Computed values

Q: What does GGA-PBEsol give for NbGaO4 (I41md)?
A: The hole mass (harmonic mean over directions) is 1.927 m_e, the shear modulus (Hill average) is 85.97 GPa, the Young's modulus (Hill average) is 227.2 GPa, the elastic constant C11 is 404.9 GPa and the elastic constant C12 is 48.42 GPa.